trigonal Ba1 Cu2 P2 Sr1 (space group P-3m1) by r²SCAN => density of states within about 0.2 eV of the Fermi energy 0.138 states/eV per atom
cubic Rh3 Sb1 (space group Pm-3m), (001)-plane biaxial strain: -1.2% by PBEsol+SOC => density of states within about 0.2 eV of the Fermi energy 0.604 states/eV per atom, mean Fermi velocity ⟨vF⟩ 3.163 10⁵ m/s, total energy per atom referenced to zero strain 4.568 meV atom⁻¹, average in-plane stress (tensile positive) -4.063 GPa
cubic Bi1 Te1 (space group Fm-3m), using the InTe cell parameters by GGA-PBEsol => density of states within about 0.2 eV of the Fermi energy 0.659 states/eV per atom, mean Fermi velocity ⟨vF⟩ 13.74 10⁵ m/s
orthorhombic Co1 Fe1 (space group Amm2) by HSE06 (remark: doubtful: it relaxed to a cell whose proportions differ from the given one's by over 8%) => density of states within about 0.2 eV of the Fermi energy 0.274 states/eV per atom, spin polarisation of the electronic states near the Fermi level -21.88 %, maximum site-projected spin moment 3.257 Bohr magnetons; vs expt.: Co1 Fe1 (Pm-3m): ordered moment 2.9 μB (for Fe)
AuAsS (space group Cm) by optB88-vdW (remark: doubtful) => density of states within about 0.2 eV of the Fermi energy 0.440 states/eV per atom
Ir2ZnAl (space group P4/mmm) by BLYP => density of states within about 0.2 eV of the Fermi energy 0.260 states/eV per atom, mean Fermi velocity ⟨vF⟩ 8.689 10⁵ m/s
rhombohedral As2 In4 N1 P1 (space group R3m) by HSE06 => density of states within about 0.2 eV of the Fermi energy 0.058 states/eV per atom, Voigt–Reuss–Hill shear modulus 28.75 GPa, modulus of elasticity (Hill average) 75.83 GPa, elastic stiffness constant C11 107.1 GPa, elastic stiffness constant C12 52.28 GPa, elastic stiffness constant C13 42.99 GPa
tetragonal Pd2 Ti3 Zn1 (space group P4mm) by PBEsol+SOC => density of states within about 0.2 eV of the Fermi energy 0.837 states/eV per atom, maximum site-projected spin moment 0.467 Bohr magnetons, highest atom-resolved orbital moment mL in absolute value 0.007 Bohr magnetons